First-principles data

Crystal	Space group	System	Functional	Remark	Result
Hf–N bond cleavage in Hf(OH)3-NHHf(OH)3 (a cluster model of the oxidized hafnium nitride surface) by F⁻ in aqueous solution	-	3 additional explicit water molecules, 1 M etchant, pathway in which the metal first binds the incoming group	r²SCAN-D4/SMD//B3LYP-D4	this method missed its lab check; the metal has fewer neighbors than in many solids, so may react far more easily than its film; the metal may hold too few waters; ωB97M-V's barriers on metals are below measured ones; forms with a further bridge, which can be much lower, were left out	ΔG‡(25 °C, largest rise from reactants or any earlier minimum) 58.0 kJ/mol; lg(k/s⁻¹) per bond from Eyring theory at 25 °C and c(etchant) = 1 mol/L 2.6
bare Cu(110) surface	-	surface Cu atom (bonded to 7 Cu, and to Cl and Mo of the adsorbate; 0.1 Å above the adsorbate-free surface's top heavy atom; one of 4 alike) beside the adsorbed product of the step MoCl5 → MoCl4* + Cl*, surface coverage 0.93 nm⁻²	PBEsol ΔSCF on r²SCAN+rVV10 geometries	its lab check passed, but had no case like this; the product may have lower forms	E_B(Cu 2p3/2) (E_F = 0, calibrated to one experimental line) 932.57 eV; binding energy offset of the copper 2p3/2 photoemission peak from the substrate's own peak -0.24 eV
CH3N(CH2)CH2CH2N(CH3)CH3(ads) → CH3N(CH)CH2CH2N(CH3)CH3(ads) + H(ads) on Al-terminated Ni2Al3(10-11)	-	-	harmonic transition-state theory on r²SCAN+rVV10//rev-vdW-DF2	the same calculation in rev-vdW-DF2 missed its lab check on barriers; the barrier may be too low, as DFT didn't follow the whole path	log10 of the forward rate constant in s⁻¹ at 200 °C 1.5; log10 of the forward rate constant in s⁻¹ at 300 °C 3.8; log10 of the forward rate constant in s⁻¹ at 400 °C 5.4; log10(k_rev/s⁻¹) at 300 °C, per site at unit coverages 3.7
diamond cubic Si	Fd-3m	B on Si's site next to Te on Si's site, charge 0, spin 1/2, about Cs symmetry, nucleus: Si with 4 Si at 2.36 Å, 8.13 Å from the atom with the most spin	DD-PBE0 on HSE06 geometries	the cell is far too small for this state; sensitive to the k-mesh	site spin magnetisation (Voronoi-cell integration) 0.005 electrons